DFT results

According to r2SCAN+rVV10 with HSE06 band edges, 1L-PtSTe/1L-ZrSeS (remark: unreliable, as it has next to no gap) has a band offset CBM(PtSTe) − CBM(ZrSeS) of 0.920 eV.

According to r2SCAN+rVV10 with HSE06 band edges, Mo0.5W0.5Se2 on PtSe2 has a band offset CBM(Mo0.5W0.5Se2) − CBM(PtSe2) of 0.399 eV.

At the r2SCAN+rVV10 with HSE06 band edges level, 1L-SnS2/1L-ZrNCl shows a band offset CBM(SnS2) − CBM(ZrNCl) of -0.419 eV.

At the r2SCAN+rVV10 with HSE06 band edges level, phosphorene on PdSe2 shows a band offset CBM(phosphorene) − CBM(PdSe2) of -0.165 eV.

At the r2SCAN+rVV10 with HSE06 band edges level, 1L-ZrSe2/1L-WTe2 (remark: unreliable, as it has next to no gap) shows a band offset CBM(ZrSe2) − CBM(WTe2) of -1.168 eV.

According to r2SCAN+rVV10 with HSE06 band edges, 1L-PtTeSe/1L-MoxW1−xTe2 (x = 0.75) has a band offset CBM(PtTeSe) − CBM(Mo0.75W0.25Te2) of -0.593 eV.

At the r2SCAN+rVV10 with HSE06 band edges level, MgAl2Se4 on MoSTe shows a band offset CBM(MgAl2Se4) − CBM(MoSTe) of -0.025 eV.

At the r2SCAN+rVV10 with HSE06 band edges level, 1L-MoxW1−xTe2 (x = 0.75)/1L-HfS2 (remark: unreliable, as it has next to no gap) shows a band offset CBM(Mo0.75W0.25Te2) − CBM(HfS2) of 1.085 eV.

At the r2SCAN+rVV10 with HSE06 band edges level, SnS on MoTe2 shows a band offset CBM(SnS) − CBM(MoTe2) of 0.741 eV.

According to r2SCAN+rVV10 with HSE06 band edges, 1L-WTeSe/1L-MoTe2 has a band offset CBM(WTeSe) − CBM(MoTe2) of -0.153 eV.

At the r2SCAN+rVV10 with HSE06 band edges level, 1L-GaGeTe/1L-SnSe2 (remark: unreliable, as it has next to no gap) shows a band offset CBM(GaGeTe) − CBM(SnSe2) of 1.181 eV.

At the r2SCAN+rVV10 with HSE06 band edges level, 1L-ZrSeS/1L-WSTe (remark: unreliable, as it has next to no gap) shows a band offset CBM(ZrSeS) − CBM(WSTe) of -1.386 eV.

At the r2SCAN+rVV10 with HSE06 band edges level, 1L-WTeS/1L-PdSe2 shows a band offset CBM(WTeS) − CBM(PdSe2) of -0.656 eV.

According to r2SCAN+rVV10 with HSE06 band edges, 1L-WTeS/1L-ZrS2 has a band offset CBM(WTeS) − CBM(ZrS2) of 0.599 eV.

At the r2SCAN+rVV10 with HSE06 band edges level, 1L-WTeSe/1L-GaS shows a band offset CBM(WTeSe) − CBM(GaS) of -0.373 eV.

At the r2SCAN+rVV10 with HSE06 band edges level, MgAl2S4 on Mo0.5W0.5S2 shows a band offset CBM(MgAl2S4) − CBM(Mo0.5W0.5S2) of 1.059 eV.

At the r2SCAN+rVV10 with HSE06 band edges level, PtTe2 on MoSe2 shows a band offset CBM(PtTe2) − CBM(MoSe2) of -0.159 eV.

At the r2SCAN+rVV10 with HSE06 band edges level, 1L-MoSeTe/1L-WS2 shows a band offset CBM(MoSeTe) − CBM(WS2) of 0.353 eV.

According to r2SCAN+rVV10 with HSE06 band edges, 1L-antimonene/1L-WS2 has a band offset CBM(antimonene) − CBM(WS2) of 0.373 eV.

At the r2SCAN+rVV10 with HSE06 band edges level, 1L-PtSTe/1L-WSi2N4 shows a band offset CBM(PtSTe) − CBM(WSi2N4) of -0.718 eV.

According to r2SCAN+rVV10 with HSE06 band edges, 1L-HfNBr/1L-phosphorene has a band offset CBM(HfNBr) − CBM(phosphorene) of -0.194 eV.

According to r2SCAN+rVV10 with HSE06 band edges, 1L-MgAl2Se4/1L-HgI2 has a band offset CBM(MgAl2Se4) − CBM(HgI2) of 0.631 eV.

According to r2SCAN+rVV10 with HSE06 band edges, 1L-MoxW1−xTe2 (x = 0.75)/1L-WTeS has a band offset CBM(Mo0.75W0.25Te2) − CBM(WTeS) of 0.624 eV.

According to r2SCAN+rVV10 with HSE06 band edges, 1L-WS2/1L-HfS3 has a band offset CBM(WS2) − CBM(HfS3) of 0.800 eV.

According to r2SCAN+rVV10 with HSE06 band edges, 1L-MoSTe/1L-SnS2 (remark: unreliable, as it has next to no gap) has a band offset CBM(MoSTe) − CBM(SnS2) of 1.077 eV.

According to r2SCAN+rVV10 with HSE06 band edges, ZrS2 on SnSe2 has a band offset CBM(ZrS2) − CBM(SnSe2) of 0.073 eV.

According to r2SCAN+rVV10 with HSE06 band edges, 1L-SnS2/1L-CdPSe3 has a band offset CBM(SnS2) − CBM(CdPSe3) of -1.052 eV.

According to r2SCAN+rVV10 with HSE06 band edges, 1L-GaTe/1L-HfSSe has a band offset CBM(GaTe) − CBM(HfSSe) of 1.195 eV.

At the r2SCAN+rVV10 with HSE06 band edges level, 1L-HfS3/1L-MoSTe (remark: unreliable, as it has next to no gap) shows a band offset CBM(HfS3) − CBM(MoSTe) of -1.072 eV.

At the r2SCAN+rVV10 with HSE06 band edges level, 1L-WSSe/1L-HfS2 shows a band offset CBM(WSSe) − CBM(HfS2) of 1.521 eV.

According to r2SCAN+rVV10 with HSE06 band edges, 1L-WSSe/1L-PtTeS (remark: unreliable, as it has next to no gap) has a band offset CBM(WSSe) − CBM(PtTeS) of 1.707 eV.

According to r2SCAN+rVV10 with HSE06 band edges, 1L-MoSSe/1L-antimonene has a band offset CBM(MoSSe) − CBM(antimonene) of -0.224 eV.